Experiment gives NaBiO3 (R-3) a density of 6.5 g/cm³ (given as relative density). NaBiO3 (sodium bismuthate) (space group R3c) was studied in r2SCAN, where its volumetric mass density equals 7.07 g/cm^3, its energy above the convex hull of competing phases equals 44 meV atom⁻¹ and its cohesive energy equals 3.61 eV atom⁻¹.
As measured, ZnCl2 (phase not stated) has a density of 2.907 g/cm³ (298 K) and a cohesive energy of 2.73 eV per atom (heats of formation). Within r2SCAN, ZnCl2 (space group P-3m1) is found to have a volumetric mass density of 3.40 g/cm^3, an energy above the convex hull of competing phases of 34 meV atom⁻¹ and a cohesive energy of 2.70 eV atom⁻¹.